With LDA, we obtain for tetragonal Sr3HfMn2O9 in P4mm, tetragonal ((001) plane strained biaxially by -1.5%) a DOS near E_F (about ±0.4 eV) of 0.343 states/eV per atom and a maximum spin magnetic moment on a single atom of 2.587 μ_B.

Calculations on orthorhombic Hf2ZrC3 in Cmmm, orthorhombic with PBE yield a DOS near E_F (about ±0.4 eV) of 0.141 states/eV per atom and an energy relative to the ordered I4/mmm structure of 0.281 meV per atom.

Calculations on CaFe2OS2 in Pmmn with PBEsol yield a DOS near E_F (about ±0.4 eV) of 0.663 states/eV per atom, a spin polarization near the Fermi level of 2.06 % and a maximum spin magnetic moment on a single atom of 2.616 μ_B.

Calculations on TaWS2Se2 in P3m1 with PBEsol yield a DOS near E_F (about ±0.4 eV) of 0.346 states/eV per atom.

With PBE+D3(BJ), we obtain for GaB5N3P3 in Amm2 (at 1.5 GPa) a DOS near E_F (about ±0.4 eV) of 0.028 states/eV per atom.

Calculations on hexagonal Sr2Ni5Cd5 in P-6m2, hexagonal with PBE (remark: doubtful) yield a DOS near E_F (about ±0.4 eV) of 0.741 states/eV per atom.

With PBEsol, we obtain for Ga5SbP2As4 in R3 a DOS near E_F (about ±0.4 eV) of 0.194 states/eV per atom.

Calculations on orthorhombic MoPt2Si3 in Pmc21, orthorhombic ((001) plane strained biaxially by +2%) with WC yield a DOS near E_F (about ±0.4 eV) of 0.216 states/eV per atom.